{"formula": "LaTh2", "sg": "R-3m", "xc": "DFT (r2SCAN)", "ρ_calc [g/cm^3]": 9.94, "E_compound − E_competing phases [meV per atom]": 12, "cohesive energy [eV per atom]": 5.26, "DOS at the Fermi level [per eV per atom]": 1.25}
{"formula": "YIr3GaSi", "sg": "C2/m", "xc": "DFT (r2SCAN)", "ρ_calc [g/cm^3]": 12.78, "cohesive energy [eV per atom]": 6.40, "DOS at the Fermi level [per eV per atom]": 0.401}
{"formula": "AgInGeSe4", "sg": "Pnma", "xc": "DFT (r2SCAN)", "ρ_calc [g/cm^3]": 5.66, "E_compound − E_competing phases [meV per atom]": 90, "cohesive energy [eV per atom]": 3.11, "DOS at the Fermi level [per eV per atom]": 0.03}
{"formula": "δ-TaON", "xc": "DFT (r2SCAN)", "ρ_calc [g/cm^3]": 8.93, "E_compound − E_competing phases [meV per atom]": 74, "cohesive energy [eV per atom]": 7.30}
{"formula": "Nb3Co2B6", "sg": "C2/m", "xc": "DFT (r2SCAN)", "ρ_calc [g/cm^3]": 7.35, "E_compound − E_competing phases [meV per atom]": 4, "cohesive energy [eV per atom]": 6.61, "DOS at the Fermi level [per eV per atom]": 0.36}
{"formula": "orthorhombic PbBr2", "xc": "r2SCAN+rVV10", "ρ_calc [g/cm^3]": 6.62, "E_compound − E_competing phases [meV per atom]": -388, "cohesive energy [eV per atom]": 3.07, "experimental value": "density = 6.66 g/cm³ (298 K), cohesive energy = 2.42 eV per atom (heats of formation)"}
{"formula": "VGa4", "sg": "Im-3m", "xc": "DFT (PBEsol)", "ρ_calc [g/cm^3]": 5.85, "DOS at the Fermi level [per eV per atom]": 0.68}
{"formula": "Rb3TlF6", "sg": "I4/mmm", "xc": "DFT (r2SCAN)", "ρ_calc [g/cm^3]": 4.22, "E_compound − E_competing phases [meV per atom]": 103, "cohesive energy [eV per atom]": 3.51}
{"formula": "ThTe", "sg": "Fm-3m", "xc": "DFT (r2SCAN)", "ρ_calc [g/cm^3]": 9.46, "E_compound − E_competing phases [meV per atom]": 75, "cohesive energy [eV per atom]": 5.27, "DOS at the Fermi level [per eV per atom]": 0.81, "experimental value": "ThTe (CsCl type, Pm-3m): density = 10.63 g/cm³ (X-ray density)"}
{"formula": "CaMg2Pd4", "sg": "I4/mmm", "xc": "DFT (r2SCAN)", "ρ_calc [g/cm^3]": 6.87, "E_compound − E_competing phases [meV per atom]": 148, "cohesive energy [eV per atom]": 3.70, "DOS at the Fermi level [per eV per atom]": 0.37}
{"formula": "IO3", "sg": "R-3", "xc": "DFT (r2SCAN)", "ρ_calc [g/cm^3]": 5.71, "E_compound − E_competing phases [meV per atom]": 212, "cohesive energy [eV per atom]": 2.43}
{"formula": "MgB2O4", "sg": "I-4", "xc": "DFT (r2SCAN)", "ρ_calc [g/cm^3]": 3.16, "E_compound − E_competing phases [meV per atom]": 50, "cohesive energy [eV per atom]": 6.35}